Calculated properties

formula & space group & system & method & calculated VBM–CBM gap [eV] \\
\hline
ordered Sn$_{0.5}$Ge$_{0.5}$O$_2$ & Cmmm, #65 & -2% (001) biaxial strain & DFT (LDA) & 1.5 \\